DFT results

With r2SCAN+rVV10, we obtain for Sb3SeBr4Cl3 (No. 156) an electric field gradient Vzz at Sb of -15.9 ×10²¹ V/m², an asymmetry parameter η of the Sb EFG tensor of 0.05, a Sb quadrupolar coupling magnitude of 209 MHz, a highest zero-field quadrupole resonance frequency of the Sb nuclei of 62.6 MHz, an electric field gradient Vzz at Se of -0.47 ×10²¹ V/m² and an asymmetry parameter η of the Se EFG tensor of 0.00.
With r²SCAN, we obtain for K2(OH)Br (P21/m) an electric field gradient Vzz at O of 14.2 ×10²¹ V/m², an asymmetry parameter η of the O EFG tensor of 0.04, an O quadrupolar coupling magnitude of 8.78 MHz, a highest zero-field quadrupole resonance frequency of the O nuclei of 2.63 MHz, an electric field gradient Vzz at H of 4.58 ×10²¹ V/m² and an asymmetry parameter η of the H EFG tensor of 0.00.
Calculations on Ca2TiO(PO4)2 (No. 9) with r²SCAN yield an electric field gradient Vzz at Ti of -8.40 ×10²¹ V/m², an asymmetry parameter η of the Ti EFG tensor of 0.34, a Ti quadrupolar coupling magnitude of 50.2 MHz and a highest zero-field quadrupole resonance frequency of the Ti nuclei of 10.6 MHz.
Calculations on Rb2NbI4Cl2 (No. 12) with r2SCAN+rVV10 yield an electric field gradient Vzz at Rb of -0.96 ×10²¹ V/m², an asymmetry parameter η of the Rb EFG tensor of 0.37, a Rb quadrupolar coupling magnitude of 3.09 MHz, a highest zero-field quadrupole resonance frequency of the Rb nuclei of 1.58 MHz, an electric field gradient Vzz at Nb of 2.11 ×10²¹ V/m² and an asymmetry parameter η of the Nb EFG tensor of 0.15.
Calculations on Ni3ZnGa3 (No. 166) with r²SCAN yield an electric field gradient Vzz at Ni of 1.76 ×10²¹ V/m², an asymmetry parameter η of the Ni EFG tensor of 0.89, a Ni quadrupolar coupling magnitude of 6.91 MHz, a highest zero-field quadrupole resonance frequency of the Ni nuclei of 3.88 MHz, an electric field gradient Vzz at Zn of 6.22 ×10²¹ V/m² and an asymmetry parameter η of the Zn EFG tensor of 0.00.
Calculations on Ba2Pt(OH)8 (No. 61) with r²SCAN yield an electric field gradient Vzz at Ba of 4.55 ×10²¹ V/m², an asymmetry parameter η of the Ba EFG tensor of 0.77, a Ba quadrupolar coupling magnitude of 26.0 MHz and a highest zero-field quadrupole resonance frequency of the Ba nuclei of 14.2 MHz.
With r2SCAN+rVV10, we obtain for Ho6MnBi2 (P-62m) an electric field gradient Vzz at Mn of 0.17 ×10²¹ V/m², an asymmetry parameter η of the Mn EFG tensor of 0.00, a Mn quadrupolar coupling magnitude of 1.34 MHz, a highest zero-field quadrupole resonance frequency of the Mn nuclei of 0.403 MHz, an electric field gradient Vzz at Bi of 1.56 ×10²¹ V/m² and an asymmetry parameter η of the Bi EFG tensor of 0.00.
With r²SCAN, we obtain for HfTi2InC (No. 123) an electric field gradient Vzz at Hf of -50.7 ×10²¹ V/m², an asymmetry parameter η of the Hf EFG tensor of 0.02, a Hf quadrupolar coupling magnitude of 4135 MHz, a highest zero-field quadrupole resonance frequency of the Hf nuclei of 886 MHz, an electric field gradient Vzz at Ti of -11.5 ×10²¹ V/m² and an asymmetry parameter η of the Ti EFG tensor of 0.18.
With r2SCAN+U, we obtain for CsFe3(SeO3)2F6 (P-3m1) an electric field gradient Vzz at Cs of 2.73 ×10²¹ V/m², an asymmetry parameter η of the Cs EFG tensor of 0.00, a Cs quadrupolar coupling magnitude of 0.226 MHz, a highest zero-field quadrupole resonance frequency of the Cs nuclei of 0.048 MHz, an electric field gradient Vzz at Se of -34.4 ×10²¹ V/m² and an asymmetry parameter η of the Se EFG tensor of 0.00.
Calculations on NaLiPu2Br8 (No. 10) with r2SCAN+U yield an electric field gradient Vzz at Na of 0.54 ×10²¹ V/m², an asymmetry parameter η of the Na EFG tensor of 0.78, a Na quadrupolar coupling magnitude of 1.35 MHz, a highest zero-field quadrupole resonance frequency of the Na nuclei of 0.739 MHz, an electric field gradient Vzz at Li of 0.089 ×10²¹ V/m² and an asymmetry parameter η of the Li EFG tensor of 0.06.
With r²SCAN, we obtain for Y2Fe3B6 (Cmmm) an electric field gradient Vzz at Y of 4.31 ×10²¹ V/m² and an asymmetry parameter η of the Y EFG tensor of 0.67.
Calculations on huntite-type neodymium ferroborate with r2SCAN+U yield an electric field gradient Vzz at Fe of -1.48 ×10²¹ V/m² and an asymmetry parameter η of the Fe EFG tensor of 0.28.
With r²SCAN, we obtain for Na2PdS8O26 (No. 14) an electric field gradient Vzz at Na of 0.51 ×10²¹ V/m², an asymmetry parameter η of the Na EFG tensor of 0.31, a Na quadrupolar coupling magnitude of 1.28 MHz and a highest zero-field quadrupole resonance frequency of the Na nuclei of 0.652 MHz.
With r2SCAN+U, we obtain for CeBrCl2 (No. 11) an electric field gradient Vzz at Br of -8.22 ×10²¹ V/m², an asymmetry parameter η of the Br EFG tensor of 0.61, a Br quadrupolar coupling magnitude of 61.4 MHz and a highest zero-field quadrupole resonance frequency of the Br nuclei of 32.5 MHz.
With r²SCAN, we obtain for SrFe2Rh3 (P6/mmm) an electric field gradient Vzz at Sr of 3.97 ×10²¹ V/m², an asymmetry parameter η of the Sr EFG tensor of 0.00, a Sr quadrupolar coupling magnitude of 29.3 MHz, a highest zero-field quadrupole resonance frequency of the Sr nuclei of 4.88 MHz, an electric field gradient Vzz at Fe of -5.06 ×10²¹ V/m² and an asymmetry parameter η of the Fe EFG tensor of 0.00.
With r²SCAN, we obtain for V6Ga2N (No. 139) an electric field gradient Vzz at Ga of 0.67 ×10²¹ V/m², an asymmetry parameter η of the Ga EFG tensor of 0.00, a Ga quadrupolar coupling magnitude of 2.76 MHz, a highest zero-field quadrupole resonance frequency of the Ga nuclei of 1.38 MHz, an electric field gradient Vzz at N of -1.91 ×10²¹ V/m² and an asymmetry parameter η of the N EFG tensor of 0.00.
With r²SCAN, we obtain for La5Pb3 (No. 193) an electric field gradient Vzz at Pb of 17.9 ×10²¹ V/m² and an asymmetry parameter η of the Pb EFG tensor of 0.34.
With r²SCAN, we obtain for La3NiRu (No. 59) an electric field gradient Vzz at Ni of 3.88 ×10²¹ V/m², an asymmetry parameter η of the Ni EFG tensor of 0.72, a Ni quadrupolar coupling magnitude of 15.2 MHz, a highest zero-field quadrupole resonance frequency of the Ni nuclei of 8.22 MHz, an electric field gradient Vzz at Ru of 4.17 ×10²¹ V/m² and an asymmetry parameter η of the Ru EFG tensor of 0.24.
With r2SCAN+U, we obtain for BaFe(PO4)2 (No. 12) an electric field gradient Vzz at P of -1.61 ×10²¹ V/m² and an asymmetry parameter η of the P EFG tensor of 0.10.
Calculations on Ni2RuRh (I-4m2) with r²SCAN yield an electric field gradient Vzz at Ru of 0.92 ×10²¹ V/m², an asymmetry parameter η of the Ru EFG tensor of 0.00, a Ru quadrupolar coupling magnitude of 10.3 MHz, a highest zero-field quadrupole resonance frequency of the Ru nuclei of 3.08 MHz, an electric field gradient Vzz at Rh of -0.24 ×10²¹ V/m² and an asymmetry parameter η of the Rh EFG tensor of 0.00.
Calculations on ThPd5Cu2 (No. 139) with r²SCAN yield an electric field gradient Vzz at Cu of -0.11 ×10²¹ V/m², an asymmetry parameter η of the Cu EFG tensor of 0.00, a Cu quadrupolar coupling magnitude of 0.562 MHz and a highest zero-field quadrupole resonance frequency of the Cu nuclei of 0.281 MHz.
With r²SCAN, we obtain for Rb3KZn2F9 (P-3m1) an electric field gradient Vzz at K of -2.81 ×10²¹ V/m², an asymmetry parameter η of the K EFG tensor of 0.00, a K quadrupolar coupling magnitude of 4.10 MHz, a highest zero-field quadrupole resonance frequency of the K nuclei of 2.05 MHz, an electric field gradient Vzz at Zn of 1.11 ×10²¹ V/m² and an asymmetry parameter η of the Zn EFG tensor of 0.00.
Calculations on NaThO(AsO4) (C2/c) with r²SCAN yield an electric field gradient Vzz at Na of -2.37 ×10²¹ V/m², an asymmetry parameter η of the Na EFG tensor of 0.40, a Na quadrupolar coupling magnitude of 5.95 MHz, a highest zero-field quadrupole resonance frequency of the Na nuclei of 3.06 MHz, an electric field gradient Vzz at Th of -41.7 ×10²¹ V/m² and an asymmetry parameter η of the Th EFG tensor of 0.26.
Calculations on PdZr2Se6 (No. 12) with r2SCAN+rVV10 yield an electric field gradient Vzz at Zr of 5.17 ×10²¹ V/m², an asymmetry parameter η of the Zr EFG tensor of 0.36, a Zr quadrupolar coupling magnitude of 22.0 MHz and a highest zero-field quadrupole resonance frequency of the Zr nuclei of 6.44 MHz.